Calculated properties

Crystal & Space group & Functional & Remark & E$_{mix}$ (ref. Ti$_{3}$MoNi$_{2}$ and Ti$_{3}$ReNi$_{2}$, both P4/mmm) [meV per atom] \\
\hline
Ti6ReMoNi4 & I4/mmm & DFT-PBEsol & doubtful: the cell and its end members may not have kept one structure & -3.661 \\